Crystal, Space group, Theory, Bulk elastic modulus [GPa], experiment
BiSc2WO8, Cmmm, r2SCAN meta-GGA, 175, -
Cu7Ag, P4/mmm, r2SCAN meta-GGA, 151, -
CaMg4Si3, P4/mmm, r2SCAN meta-GGA, 59, -
Ca6ZrO8, Fm-3m, r2SCAN meta-GGA, 108, -
V4MnRu3, P4/mmm, r2SCAN meta-GGA, 185, -
MnRh4Zn3, Pmmm, r2SCAN meta-GGA, 191, -
Co2RhSe4, P-1, r2SCAN meta-GGA, 89, -
BaCu2F6, P21/m, r2SCAN meta-GGA, 50, -
rock-salt silver monobromide, -, r2SCAN meta-GGA, 45, "bulk modulus = 40.7 GPa (298 K, adiabatic)"
CoNi2Pt6, Fmmm, r2SCAN meta-GGA, 243, -
Hf4InAlC2, P-3m1, r2SCAN meta-GGA, 141, -
B1 lutetium(III) nitride, -, r2SCAN meta-GGA, 186, -
Mn2Pd4GaSb, R-3m, r2SCAN meta-GGA, 137, -
BaMg6Si2, P4/mmm, r2SCAN meta-GGA, 46, -
lanthanum(III) fluoride, Pmmn, r2SCAN meta-GGA, 81, LaF3 (phase not stated): bulk modulus = 160.5 GPa (high-pressure phase)
HgSbP, P3m1, r2SCAN+rVV10, 38, -